According to r2SCAN+rVV10, the reaction C4H7O2* + H2O → nPrCOOH + OH* at a full inhibitor layer of butanoic acid (bound by nPrCOOH + NH2* → C4H7O2* + NH3; 4.3 per nm²) on a-Si$_{3}$N$_{4}$ with an areal density of 4.3 per nm² for NH$_{2}$ and 4.3 per nm² for NH (in-plane cell area 1.16 nm²) (remark: its edge-sharing tetrahedra may be unusually reactive; one patch of a glass that a learned potential made; the slab has a lower form) has an O–Si bond length of the newly formed bond in the product of 1.64 Å.